HSE gives KYTe2 [R-3m] a theoretical least direct gap of 3.02 eV and a theoretical band gap with spin-orbit coupling of 1.66 eV.
HSE predicts that KTlO [C2/m] has a theoretical least direct gap of 2.51 eV and a theoretical band gap with spin-orbit coupling of 1.86 eV.
HSE predicts that Li2TaNbO6 [R3] has a theoretical least direct gap of 5.16 eV.
HSE06+D3 gives Sb(SeO4)F3 [P212121] a theoretical least direct gap of 4.64 eV, a density of 4.00 g/cm³ and an energy above competing phases of 46 meV/atom.
HSE predicts that RbErTe4 [P4/nbm] (remark: 4f levels left out) has a theoretical least direct gap of 1.60 eV and a theoretical band gap with spin-orbit coupling of 0.61 eV.
HSE predicts that AgAlP2S6 [C2] has a theoretical least direct gap of 3.17 eV and a theoretical band gap with spin-orbit coupling of 2.82 eV.
r²SCAN predicts that SnGeO4 [Cmmm] has a theoretical least direct gap of 1.83 eV.
HSE gives Cd3(PO4)2 [P2_1/c] a theoretical least direct gap of 4.60 eV.